Calculated properties

reaction Al(N(CH3)2)2(acac)* → Al(N(CH3)2)(acac)* + N(CH3)2* on Al-terminated NiAl(100), acac: acetylacetonate by harmonic transition-state theory on rev-vdW-DF2 (remark: this method missed its lab check on barriers) → log10(k$_1$/s⁻¹), forward step, T = 200 °C 7.3, log10(k$_1$/s⁻¹), forward step, T = 300 °C 8.3, log10(k$_1$/s⁻¹), forward step, T = 400 °C 9.1, log10 of the reverse rate constant in s⁻¹ at 300 °C, per site at unit coverages 5.0, log10 of the reactive uptake coefficient per gas-surface collision at T = 300 °C 0.0